1. lead selenide (PbSe) in P63/mmc, (10-10) face, film thickness 14.6 Å: optB86b-vdW electron affinity 4.51 eV; vs measured: PbSe (Fm-3m): electron affinity 4.2 eV
2. B2 PdIn, point defect Ti_In, 25% Ti doping: r²SCAN density of states within about 0.4 eV of the Fermi level 0.613 states/eV per atom, spin polarisation near the Fermi level 31.13 %, net spin moment of the cell 1.634 μB, largest spin moment on one atom 1.160 μB
3. Mg2Cd3Se2Te3 in Imm2, (100) face, film thickness 4.5 Å: HISS electron affinity 3.30 eV
4. RbCaSb in P4/nmm, (100) surface, 16.0 Å film: LDA ionization energy 3.07 eV
5. uranium(IV) silicate (USiO4) in I41/a: PBEsol+U (remark: doubtful) calculated band gap 0.00 eV
6. Fe2P2O7 in C2/m: HSE12s largest spin moment on one atom 3.746 μB
7. Ba2AgB2S6 in C2/m: TM density of states within about 0.4 eV of the Fermi level 0.140 states/eV per atom
8. calcium iridate (CaIrO3) in P6322, Ir-site vanadium, 1 out of 6: r²SCAN lattice constant a 5.462 Å, lattice constant c 5.176 Å, mean distance from the doped site to its 6 nearest neighbours 1.914 Å, change in volume per atom -0.953 %
9. Ba2Pd4SbBi3 in C222, point defect Pt_Pd (site 2 of 3), 1 out of 12: LDA density of states within about 0.4 eV of the Fermi level 0.518 states/eV per atom
10. As2S2Se in P21/c, two-dimensional (2D) nanosheet, number of layers: 2: MACE-MPA-0+D3(BJ) (machine-learned potential) cleavage energy 0.43 J/m2
11. PdTl2Br2Cl4 in I4/mmm: DD-r²SCANH calculated widest gap near the Fermi level 1.646 eV, calculated gap between filled and empty levels 1.646 eV
12. L12 Fe3Pt in Pm-3m, (311) surface, 6.6 Å film: r²SCAN surface energy 2.29 J/m2